First-principles data

| Crystal | Space group | System | Method | Remark | Formation energy E_f [eV] |
|---|---|---|---|---|---|
| ordered GaP0.125As0.75Sb0.125 | No. 6 | neutral missing As atom (VAs) (site 1 of 6), 32-atom supercell, elemental reference states | r²SCAN+SOC | doubtful: it includes the strain energy of another functional's geometry | 3.22 |
| MgSnIn4Se8 | No. 160 | neutral missing Se atom (VSe) (next to 3 In and 1 Sn), 28-atom supercell, elemental reference states | r2SCAN | - | 1.01 |
| Ag5Zn2Ga4 | No. 2 | neutral missing Ag atom (VAg) (site 2 of 3), 33-atom supercell, elemental reference states | PET-OMat-S (machine-learned potential) | - | 0.42 |
| ordered Sn0.5Ge0.5S0.5Se1.5 | No. 156 | neutral antisite Ge on the Sn sublattice (GeSn) (next to 3 S and 3 Se), 36-atom supercell, elemental reference states | LDA | doubtful: it includes the strain energy of another functional's geometry | 0.67 |